Computed values

Within r2SCAN+U, a random mixed crystal of Zn₀.₇₅Co₀.₂₅TiO₃ (R-3) is found to have an E_mix of 0.6 meV/atom, a mixing enthalpy interaction parameter of 0.016 eV per shared site and a net spin magnetization of 0.00 μB per atom.